DFT results

Within optB88-vdW//rev-vdW-DF2, the formation of 2 OH* from H<sub>2</sub>O<sub>2</sub>* on Mo(110) at a precoverage of 12.5 CO nm⁻² (1.12 nm² cell) (remark: the same calculation in rev-vdW-DF2 missed its lab check on clean surfaces' barriers; any barrier to entering the layer is left out; no saddle was found on the path) is found to have an apparent barrier along the proposed path, referenced to the gas-phase reactant of -0.44 eV.